DFT results

Task: estimate the RPBE//rev-vdW-DF2 result for the reaction MoI4(g) + 9 SiH2Cl2(g) → MoSi2(s) + SiI4(g) + 6 SiHCl3(g) + 6 H2(g) (remark: this method missed its lab check, putting depositions too far uphill).
Answer: ΔEel for the reaction -2.62 eV, ΔG_rxn (200 °C, each gas at 1 bar) -3.67 eV, ΔG_rxn (300 °C, each gas at 1 bar) -3.84 eV and ΔG_rxn (400 °C, each gas at 1 bar) -4.02 eV